Calculated properties

platinum dialuminide (Fm$\bar{3}$m), self-supporting film (orientation (110), thickness 0.21 nm), 1 monolayer, 300 K, transport along [001] by RPBE on rescaled r²SCAN geometries (remark: not checked against measurements) -> ballistic conductance per unit width at E − E$_{F}$ = -0.2 eV 1.99 G₀/nm, ballistic conductance per unit width at E − E$_{F}$ = -0.1 eV 2.33 G₀/nm, ballistic conductance per unit width at E − E$_{F}$ = +0.1 eV 2.88 G₀/nm, ballistic conductance per unit width at E − E$_{F}$ = +0.2 eV 3.11 G₀/nm
shorted parallel-plate capacitor made of (0001)-oriented WZ Al$_{0.67}$Sc$_{0.33}$N and (111)-oriented, titanium-terminated TiN electrodes, 8 cation planes thick, ordered alloy with zigzag chains of the rarer cation, rock-salt TiN strained to fit the film, single domain, with Si in place of all the outermost cations at its top interface, polarized toward the top interface by PBEsol on r²SCAN+rVV10 geometries (remark: not checked against measurements; the electrode is strained by up to 5.6%) -> change in electron barrier height at the top interface relative to the stoichiometric interface 0.08 eV
adsorbate-free Ir(111) surface, ordered monolayer of the carboxylic acid C13H23F3O2 (R-COOH → RCOO* + ½ H2, R = 12,12,12-trifluorododecyl), packing density 3.93 molecules/nm², 1 per supercell by r²SCAN+rVV10 on rev-vdW-DF2 geometries (remark: not checked against measurements; a thicker slab probably binds a little more strongly) -> per-molecule reaction energy ΔE$_{r}$ (from the uncoated surface and gaseous reactant, ΔE$_{r}$ < 0 favorable) -1.94 eV
a-Ga-Zn-O (cation ratio Ga:Zn = 1:2), Ga atom (with a share of the trapped electrons; neighbours O at 1.87, 1.91 and 1.98 Å; nearest metal Zn at 2.37 Å; 2.91 Å from the defect) at interstitial H (charge -1; as a hydroxyl; nearest metals Zn at 2.3 Å, Zn at 2.4 Å, Zn at 2.4 Å, Zn at 2.7 Å and Ga at 2.9 Å) by r²SCAN (remark: a learned potential made the glass; it may ionize in a larger cell; metals trap two of the electrons, and in HSE06 such forms are almost never as stable as charge +1; includes a lasting rearrangement of the glass) -> change in atomic-sphere s occupancy Δn$_{s}$ (same atom, with the defect minus without) 0.12
V_Si near the Si$_{2}$N$_{2}$O/Si(001) interface, 2.3 Å into the Si from interface 1, Si coordination 4 by HSE06 (remark: one site in one model) -> integrated spin density in charge state 0 0.00 μ_B, d$_{min}$(Si–Si) across the vacancy, q = 0 2.41 Å
α-cristobalite SiO$_{2}$(101) surface with 4.9 single silanol groups per nm², C atom (in C8H23OSb2Si2; bonded to 2 H, O and C) of the adsorbed product of the step O-Sb(OEt)2* + Sb(SiMe3)3 → O-Sb(OEt)(Sb(SiMe3)2)* + SiMe3(OEt) (earlier: Sb(OEt)3 binds at O-H and loses OEt as EtOH), adsorbed at an areal density of 0.61/nm² by r²SCAN ΔSCF on r²SCAN+rVV10 geometries (remark: its lab check passed, but had no case like this; the product may have lower forms; less sure, as electrons probably drifted into a level that the hole pulls down) -> C 1s BE (vs. E$_{vac}$ of the adsorbate-free surface, one-point calibration to experiment) 291.85 eV
activated complex in the gas-phase protolytic reaction between MoCl$_{2}$I$_{2}$ and HI that yields MoClI$_{3}$ and HCl, triplet pathway by ωB97X-D3(BJ) -> Mo···Cl separation in the bond undergoing cleavage 2.43 Å, order of the breaking molybdenum-chlorine bond from Mayer analysis 0.65, H···I separation in the bond undergoing cleavage 2.07 Å, order of the breaking hydrogen-iodine bond from Mayer analysis 0.32, r(Mo–I) for the bond being formed 2.76 Å, MBO(Mo···I) for the bond being formed 0.79
a shorted capacitor of polar (Pca21) Hf0.5Zr0.5O2 (001) between O-ended IrO2(100) electrodes, 8 cation planes thick, ordered alloy, rutile IrO2 strained to fit the film, abrupt single-domain model, polarization counted from cubic fluorite, with 1 O removed for each outermost cation at its top interface, polarized away from the top interface by r²SCAN+rVV10 (remark: not checked against measurements; an electrode reconstructed) -> mid-film out-of-plane polarization as a fraction of the bulk value 83 %
the aqueous oxidation of the Si-Si bond of SiH3-SiH3 (a cluster model of silicon) by H2SO5, 3 further explicit waters, etchant at 1 mol/L, its parts already together, one-step oxidation by PBE0-D3(BJ)/SMD//B3LYP-D4 (remark: this method missed its lab check) -> base-10 logarithm of the per-bond Eyring rate in s⁻¹ at 25 °C and a pre-associated etchant concentration of 1 mol L⁻¹ -7.9
a-In-Ga-O (cation ratio In:Ga = 3:1), O atom (bonded to 4 In; 3.73 Å from the defect) at an O vacancy (charge +2; the missing O was bonded to 4 In; nearest metals In at 2.5 Å, In at 2.6 Å, In at 2.7 Å, In at 2.8 Å and Ga at 2.9 Å) by HSE06 on r²SCAN geometries (remark: such values missed their lab check; a learned potential made the glass) -> ¹⁷O quadrupolar coupling constant C_Q 2.35 MHz
W vacancy (V_W) close to the interface between amorphous HfO$_{2}$ and the underlying monolayer WS$_{2}$, monolayer WS$_{2}$ side of interface 2, 3.1 Å in, site with 6 S neighbours by HISS (remark: one site in one model; includes a wider rearrangement of the stack; the carrier is trapped on other atoms nearby; not converged with the cell's size; the same calculation in HSE06 missed its lab check) -> effective Hubbard correlation energy U of the defect at charge +2 0.18 eV
HfSiO4 (I41/amd), La on Hf's site next to a vacancy of O, charge 0, spin 1/2, about Cs symmetry, nucleus: Hf with 8 O at 2.09 to 2.27 Å, 3.62 Å from the atom with the most spin by r²SCAN on HSE06 geometries (remark: this charge is never the stable one; the isotropic part lacks core polarization) -> isotropic hyperfine coupling constant of ¹⁷⁷Hf 25.4 MHz, dipolar ¹⁷⁷Hf hyperfine coupling constant T (A∥ = a$_{iso}$ + 2T) 2.07 MHz
monoclinic ZrO2(010) between TiN(001) electrodes with 5.5 more O per nm², O atom (bonded to 1 B at 1.35 Å, 1 Zr at 1.97 Å and 1 Ti at 2.13 Å; bonded to the added B; 1.7 Å into the monoclinic ZrO2(010) from the electrode's outer plane) at interstitial B (1.2 Å outside the electrode's outer plane) in a stack by r²SCAN (remark: one small model of the interface; includes a wider rearrangement of the stack) -> Bader atomic charge Q$_{B}$(O) in the electronic ground state -1.49 e, electron gain on the core-hole atom in bands within about 1 eV of the Fermi level 0.00
tantalum disilicide (P6$_{2}$22), Be$_{\mathrm{i}}$ defect by r²SCAN -> Bader charge on Be 1.31 e, magnetic moment on the Be atom 0 μ_B, trace of the relaxation volume tensor 9.2 Å3, minimum Be-Si distance 2.04 Å, minimum Be-Ta distance 2.61 Å
nickel monoaluminide (Pm$\bar{3}$m), vacancy-mediated migration of Re, on the Al sublattice, in a pair with one Al vacancy by r²SCAN (remark: not checked against measurements; an upper bound; activation energies built on it missed their lab check) -> 3D migration barrier 2.26 eV, highest transition-state energy among the impurity hops, referenced to the ground-state impurity–vacancy complex 1.69 eV
M-phase (P21/c) Hf$_{0.5}$Zr$_{0.5}$O$_{2}$ (100) film with 6 layers of metal ions and vacuum on both sides, alternating Hf/Zr layers, 1 substitution(s) of 2 F for one O per 27 Å² cell on each side by HSE06 on r²SCAN+rVV10 geometries (remark: not checked against measurements) -> vacuum-level difference ΔE$_{vac}$ between the two sides (absolute value) 0.01 eV
IGZO (R3m), Sr$_{\mathrm{Zn}}$ defect, direction-averaged, ordered cell, neutral charge state, n$_{def}$ = 1×10^20 cm^-3 by HSE06 (partly with r²SCAN force constants) + T-matrix and Boltzmann transport (remark: the same calculation in r2SCAN missed its lab check; the real, disordered material conducts heat much less well) -> LTC at 300 K with the defect modelled solely by its mass difference ΔM 24.0 W/mK, lattice thermal conductivity κ$_{L}$ at 300 K including only the force-constant perturbation of the defect 17.6 W/mK
β-Si$_{3}$N$_{4}$(0001) surface with 6.0 NH$_{2}$ groups and 6.0 NH groups per nm², etch step (*N)2(*NH)TiF + HF(g) + H2O(g) → (*N)2TiF2···*NH2 + H2O(g) (HF adding across the Ti-N back bond (to *NH), with H2O as the proton's relay; Ti in place of the reacting Si atom), A$_{cell}$ = 1.50 nm² by HSE06-D3(BJ)//r²SCAN+rVV10 (remark: not checked against measurements) -> pre-reaction coadsorption energy of the two molecules (negative values indicate binding) -1.39 eV
a-SiOₓ (x = 1.75, Si$_{40}$O$_{70}$ model), one triplet O2 molecule by PBE0-D3(BJ) on r²SCAN+rVV10 geometries (remark: not checked against measurements; the glass is a bond-switching model; the search can miss sites where the gas takes an electron or reacts) -> overall permeation barrier along the optimal minimum-energy path (MEP) through the glass, referenced to the isolated gas species (5-cell median) 0.91 eV, median percolation barrier for diffusion through 5 glass cells, each measured from its deepest site 1.15 eV
bond scission in SiH$_{2}$Br$_{2}$* yielding SiH$_{2}$Br* + Br* on Si-terminated HfSi(210) (axes chosen so that b < c < a) by harmonic transition-state theory on optB88-vdW//rev-vdW-DF2 (remark: the same calculation in rev-vdW-DF2 missed its lab check on barriers; it probably has a faster way to split) -> log10 k$_{fwd}$ (s⁻¹) at 200 °C 9.6, log10 k$_{fwd}$ (s⁻¹) at 300 °C 10.1, log10 k$_{fwd}$ (s⁻¹) at 400 °C 10.4, common logarithm of the rate constant of the back reaction in s⁻¹ per site, at 300 °C and unit coverages 4.7, log10 of the reactive sticking probability at 300 °C 0.0
reaction dmap* + HI* → Hdmap* + I* on Cu(111), Hdmap: 1-dimethylamino-2-propanol, dmap: 1-dimethylamino-2-propoxide by rev-vdW-DF2 (remark: this method missed its lab check; a lower path, on which other bonds change too, may exist) -> ΔE‡ from the separately adsorbed reactants 0.41 eV
4H-carborundum, Ir$_{\mathrm{Si}}$ defect, 4H polytype, charge -2, spin 3/2, on the hexagonal site of Si, about C3v symmetry, nucleus: Ir with 4 C at 2.06 to 2.08 Å, part of the defect and with the most spin by DD-PBE0 on HSE06 geometries (remark: transition-metal guests' couplings missed their lab check; much of the isotropic part may be the PAW potential's error; the PAW potential made test molecules' isotropic parts too large; the orbital term is left out, and may be large; the isotropic part lacks core polarization) -> isotropic ¹⁹³Ir hyperfine coupling a -26.0 MHz
bare bixbyite Y2O3(111), ligand transfer O* + Hacnac → O-H* + acnac* (acnac = 4-iminopent-2-en-2-olate), which hands acnac to a top Y atom (originally bonded to 5 O), 1.94 nm² cell by HSE06-D3(BJ)//r²SCAN+rVV10 (remark: not checked against measurements) -> ΔE$_{ads}$ before reaction (negative if bound) -1.92 eV
aluminum-doped Hf$_{0.5}$Zr$_{0.5}$O$_{2}$ in the polar Pca2_1 phase, Al on 12.5% of cation sites with compensating V_O on 3.12% of O sites, 0% biaxial strain relative to the polar phase's (111) plane, lowest-energy orientation for this phase, one Hf$_{14}$Zr$_{14}$Al$_{4}$O$_{62}$ SQS cell by HSE06 on r²SCAN+rVV10 geometries (remark: not checked against measurements; the best-oriented polar phase is strongly distorted) -> calculated VBM–CBM gap (counting any defect levels) 4.94 eV
gas-phase protolysis Ti(CH3)2Cp2 + CH3OH → Ti(CH3O)(CH3)2Cp + CpH by transition-state theory with Eckart tunneling on ωB97M-V//ωB97X-D3(BJ) (remark: this method missed its lab check on rates; part of the path wasn't followed, so the barrier may be higher) -> log₁₀[k$_{∞}$(100 °C)/(cm³ molec⁻¹ s⁻¹)] -25.6, log₁₀[k$_{∞}$(200 °C)/(cm³ molec⁻¹ s⁻¹)] -23.3, log₁₀[k$_{∞}$(300 °C)/(cm³ molec⁻¹ s⁻¹)] -21.7, log₁₀[k$_{∞}$(400 °C)/(cm³ molec⁻¹ s⁻¹)] -20.5
gas-phase reaction Ti(CH$_{3}$O)$_{2}$I$_{2}$ + CH$_{3}$OH → Ti(CH$_{3}$O)$_{3}$I + HI by ωB97X-D3(BJ) -> length of the reacting Ti–I bond in the first reactant 2.56 Å, Mayer bond index for the Ti-I bond that reacts in the first reactant 1.08, Hirshfeld atomic charge on titanium in reactant 1 0.43 e, R_H–O (reacting bond in reactant 2) 0.96 Å, MBO(H–O) for the reacting bond in the second reactant 0.98
interstitial H in amorphous In-Sn-Zn oxide (In:Sn:Zn = 1:1:1), mean over sites by HISS (remark: a learned potential made the glass; not checked against measurements; in r2SCAN it would probably ionise first at some sites; a larger cell would probably lower r2SCAN's barrier at some sites) -> lowest E$_{m}$ for one H jump from metal to metal, charge -1 1.14 eV
RuH(PF$_{3}$)$_{4}$ + CH$_{4}$ abstraction channel of the gas-phase RuH$_{2}$(PF$_{3}$)$_{4}$ + CH$_{3}$ reaction by ωB97M-V//ωB97X-D3(BJ) (remark: this method missed its lab check on activation energies) -> enthalpy barrier at 298 K with respect to the free reactants on the doublet potential energy surface 1.1 kJ/mol
hydroxylated α-Al2O3(0001), with 15.3 bridging OH per nm², band of the O-H stretch of hydrogen-bonded OH bonded to two Al (the lower in wavenumber of 2 such; one mode per cell) at the reacting site before the step O-H* + O-HfCl3* → (O)2HfCl2* + HCl (earlier: HfCl4 binds at O-H and loses Cl as HCl), 1.4 nm² cell by r²SCAN+rVV10 -> average interatomic distance in the bonds that stretch 0.972 Å, interatomic force constant along the bond axis, from the Cartesian Hessian 44.3 eV/Å², d(H···O) 2.07 Å
V_O + H near the interface of a-La$_{2}$O$_{3}$ on a-SiO$_{2}$, at a depth of 2.4 Å in amorphous La$_{2}$O$_{3}$ from interface 1 by TASK (remark: one site in one model; shallow levels aren't counted; the passivant doesn't stay bonded at the defect; includes a wider rearrangement of the stack; its depth differs with its charge) -> stable charge state at the VBM of amorphous La$_{2}$O$_{3}$ 3 e, stable charge q with the Fermi energy at the amorphous La$_{2}$O$_{3}$ conduction-band edge -1 e
a-Ga-Zn-O (cation ratio Ga:Zn = 5:1), Ga atom (bonded to 4 O and 1 H; to 4 O without the defect; 1.81 Å from the defect) at an O vacancy with one H 2.1 Å away (charge -1; as H on metal; the missing O was bonded to 3 Ga; the metals nearest to the vacant site are Ga at 1.5 Å, Ga at 1.7 Å, Ga at 2.5 Å, Ga at 3.5 Å and Zn at 3.5 Å) by LAK on r²SCAN geometries (remark: such values missed their lab check; a learned potential made the glass; metals trap two of the electrons) -> ⁷¹Ga quadrupolar coupling constant C_Q -17.6 MHz
magnesium aluminium oxide spinel (Fd$\bar{3}$m), Mn$_{\mathrm{Mg}}$ defect, chemical potentials referenced to the elemental phases by rev-vdW-DF2 with HSE06 band edges (remark: not checked against measurements) -> formation energy ΔE$_{f}$ with the Fermi level at the center of the bandgap 2.94 eV, favoured charge state with the Fermi energy at the middle of the band gap 0.00 e